Calculated properties

When MgCdO2 in P4/mmm is calculated with LDA (remark: doubtful: it includes the strain energy of another functional's geometry), the ΔH_mix relative to CdO (Fm-3m) and MgO (Fm-3m) is 115.5 meV atom⁻¹.